Calculated properties

Sc2TaVO8 in I-4, tetragonal, -2% (001) biaxial strain
functional: DFT-r2SCAN
remark: doubtful
reciprocal of the direction-averaged inverse hole effective mass: 2.251 mₑ
E(ε) − E(0): 11.64 meV/atom

La3Ti2N3O4 in I-4m2, tetragonal, +2% strain applied along the [110] axis
functional: DFT-PBE
reciprocal of the direction-averaged inverse hole effective mass: 0.581 mₑ
E(ε) − E(0): 3.666 meV/atom
σ (uniaxial, tension positive): 4.474 GPa